DFT results

Formula	Case	Theory	Remark	Bader charge of the attacked As [e]	Bader charge of the leaving Se [e]	Bader charge of the molecule's F [e]	Bader charge of the transferred H [e]
amorphous As<sub>2</sub>Se<sub>3</sub> network	reaction As-Se + HF → As-F + H-Se of one molecule with one As-Se bond, at a single As–Se bond (length 2.43 Å) picked for a low-lying product, the As attacked having 3 Se bonded and the Se leaving having 2 As, angled 88° to the bond, molecule beside it, pre-reaction	r2SCAN+rVV10	a learned potential made the glass	0.58	-0.37	-0.82	0.72